r2SCAN+rVV10 predicts that a neutral S vacancy in NbS4 (C2/c) (site 8f at 0.23 0.31 0.76, S-rich) has a formation enthalpy of 0.9 eV. DFT (r2SCAN) gives a neutral V_Fe center in L10 FePd (Fe-rich) a formation enthalpy of 1.3 eV. DFT (r2SCAN) predicts that a neutral Vac_V center in SrV2O6 (Pnma, no. 62) (site 4c at 0.24 0.25 0.41, V-rich) has a formation enthalpy of 11.0 eV. DFT (r2SCAN) predicts that a neutral V_B center in Si2BAs (I-42d, no. 122) (B-rich) has a formation enthalpy of 3.2 eV.